Calculated properties

DFT-PBEsol predicts that Zn<sub>6</sub>SeTe<sub>5</sub> (Cm) has a mean electron mass of 0.09 m_e. LAK gives NiGe (Pnma) (in the PtGe lattice) a density of states within about 0.4 eV of the Fermi level of 0.400 states/eV per atom. DFT (LDA) predicts that CsNaF<sub>2</sub> (P4/mmm) has a mean electron mass of 0.52 m_e. DFT-PBEsol gives CdFeO<sub>2</sub> (P4/mmm) a density of 7.256 g/cm³, a mean distance to the nearest neighbour of 2.051 Å, a lattice constant a of 3.821 Å, a lattice constant c of 3.138 Å and a mean distance from the Cd site to its 8 nearest neighbours of 2.472 Å. WC predicts that SrSi<sub>2</sub> (P-3m1) has a density of states within about 0.2 eV of the Fermi level of 0.223 states/eV per atom, a mean Fermi velocity of 6.282 10⁵ m/s, a shear modulus (Hill average) of 34.71 GPa, a Young's modulus (Hill average) of 86.72 GPa, an elastic constant C11 of 128.2 GPa and an elastic constant C12 of 48.14 GPa. DFT (LDA) gives CdSiBi2 (P-4m2) a volume of 26 Å³/atom. DFT (LDA) predicts that AuInSn (Cm) has a calculated band gap of 0.0 eV. DFT-PBEsol predicts that Zr<sub>3</sub>WRu<sub>2</sub>Si<sub>3</sub> (Amm2) has a lattice constant a of 3.498 Å, a lattice constant b of 11.78 Å, a lattice constant c of 6.911 Å, a density of 8.674 g/cm³, a mean distance to the nearest neighbour of 2.565 Å and a shortest distance from Ru to its first shell of neighbours of 2.420 Å. DFT (r2SCAN) predicts that Ca<sub>3</sub>TiCAs<sub>2</sub> (P-6m2) (under 4 GPa) (remark: not the ground state) has a density of states within about 0.2 eV of the Fermi level of 0.490 states/eV per atom, a spin polarisation near the Fermi level of 7.96 % and a largest spin moment on one atom of 0.583 μB. SevenNet-0 (machine-learned potential) predicts that Cr<sub>2</sub>FeCoO<sub>6</sub> (R3) (remark: without LO-TO splitting) has a top optical phonon of 436 cm-1. PBE+D3(BJ) predicts that Mo<sub>2</sub>Se<sub>3</sub>Te (P3m1) ((0001) plane strained biaxially by +1%) has a lattice constant a of 3.365 Å, a lattice constant c of 12.91 Å, a density of 7.300 g/cm³, a mean distance to the nearest neighbour of 2.569 Å, a shortest distance from Se to its first shell of neighbours of 2.535 Å and a longest distance from Se to its first shell of neighbours of 2.547 Å. HSEsol predicts that In6CrO12 (R-3) has a calculated band gap of 1.8 eV.